Computed values

At the GGA-PBE level, NbSiC₂ (space group P-4m2, #115) shows a formation energy from the elements of 0.21 eV per atom.
At the LAK level, CoNiCuAl (space group I-4m2) (remark: doubtful: it includes the strain energy of another functional's geometry) shows a formation energy from the elements of -0.10 eV per atom.